r2SCAN+rVV10 shifted to the HSE06 gap gives Cs5HI4 in I4 a direct absorption edge (α = 1 μm⁻¹) of 4.37 eV, a theoretical onset energy in excess of the band gap Eg of 0.30 eV, a direct absorption edge (α = 10 μm⁻¹) of 4.54 eV, a 589 nm absorption coefficient due to k-conserving transitions of 0.00 per μm and an ideal solar cell efficiency for a 0.5 μm thick absorber with direct absorption only of 0.0 %.
DFT (r2SCAN) gives Ta2Fe3Ge in P6_3/mmc an electronic density of states N(EF) with SO coupling of 0.88 per eV per atom.
DFT (r2SCAN) predicts that KAcCuO3 in C2/m has a hole effective mass along the b axis of 0.28 mₑ and an effective mass of holes at 5° to the a-axis of 7.8 mₑ.
DFT (r2SCAN) predicts that NbFe2 in Fd-3m has a μ_Nb of -0.21 μ_B and a μ_Fe of 2.50 μ_B.
DFT (r2SCAN) gives SrCuSi in P6_3/mmc a mean Sr Bader volume of 19.7 Å3, a mean Cu Bader volume of 20.8 Å3 and a mean Si Bader volume of 27.4 Å3.
DFT (r2SCAN) predicts that CaMn3Ge2 in P6_3/mmc has an ε2 at 3 eV excluding the intraband (Drude) term of 9.5 and an ε2 at 5 eV excluding the intraband (Drude) term of 8.5.
DFT (r2SCAN) gives Cu4Ga3 in R-3 a ρλ product along the least favorable axis of 11.9 ×10⁻¹⁶ Ω m².
DFT (r2SCAN) predicts that W4Pt5Cu in P4/mmm has an optical absorption per unit volume of a small spherical particle in water between 400 and 700 nm of 10 μm²/μm³ and an optical absorption per unit volume of a small spherical particle in water between 700 and 1350 nm of 3.7 μm²/μm³.
r2SCAN+rVV10 gives SrAg2TeSe in P3m1 a volume of 27 Å³ per atom.
DFT (r2SCAN) predicts that Ti5Ta4W2 in P-1 has an elastic tensor component C44 of 47.5 GPa, an elastic tensor component C55 of 35.7 GPa, an elastic tensor component C66 of 38.7 GPa, an elastic tensor component C14 of -2.1 GPa, an elastic tensor component C15 of 6.3 GPa and an elastic tensor component C16 of -4.2 GPa.
DFT (r2SCAN) predicts that MgIn2Ga2 in P4/mbm has an In 5s electron count per atom (filled states) of 1.2, an occupied In 5s band center relative to the Fermi level of -4.73 eV, an In 5p electron count per atom (filled states) of 1.9, an occupied In 5p band center relative to the Fermi level of -3.64 eV, a Ga 4s electron count per atom (filled states) of 1.3 and an occupied Ga 4s band center relative to the Fermi level of -5.89 eV.
DFT (r2SCAN) predicts that Mg2Ni2Al in C2/c has an ωp of 3.88 eV, an rms Fermi velocity ⟨v_F²⟩^(1/2) of 5.09 ×10⁵ m/s, a ρ0 × λ of 18.5 ×10⁻¹⁶ Ω m², a minimum plasma energy ħω_p of 3.15 eV, a largest principal plasma frequency of 4.92 eV and a product of bulk resistivity and mean free path (ρ0λ) along the optimal axis of 12.8 ×10⁻¹⁶ Ω m².